Task: estimate the HSE06 on r²SCAN geometries result for an ordered alloy with Al substituting for 1 of 8 Ga atoms in gallium monoarsenide (#216) (F4̄3m Ga₇AlAs₈ cell, zero net charge, [111] tensile loading, transverse and shear stresses relaxed) (remark: on a coarse k-mesh that may miss the band edges).
Answer: E_g at the highest stress reached in r2SCAN (highest filled to lowest empty state, 0 if the impurity supplies carriers) 0.24 eV

Task: estimate the r²SCAN+rVV10 result for moly disulfide (#194) (2H phase, stretched in the [21̄1̄0] direction, transverse and shear stresses relaxed) (remark: the structure may change to another form before the highest stress; on a coarse k-mesh that may miss the band edges).
Answer: band gap (at r2SCAN+rVV10's highest stress) 0.10 eV

Q: What does HSE06 give for the Σ3 (77-5)/(-1 -1 11)[1-10] asymmetric tilt grain boundary in rock-salt MgO (remark: from thin grains and few k-points, so it can be tenths of an eV off; the two grains' band edges are offset, which narrows the gap; a lower structure may exist)?
A: The calculated electronic band gap is 4.14 eV, the E_HO − E_VBM(bulk) is 0.37 eV and the lowest unoccupied state energy referenced to the bulk conduction-band minimum is -1.43 eV.

Q: What does HSE06 on r²SCAN geometries give for elemental silicon (#227) (biaxial tension, ε_xx = ε_yy, σ_zz = 0, z ⊥ (110)) (remark: on a coarse k-mesh that may miss the band edges)?
A: The E_g at the highest stress reached with r2SCAN is 0.23 eV.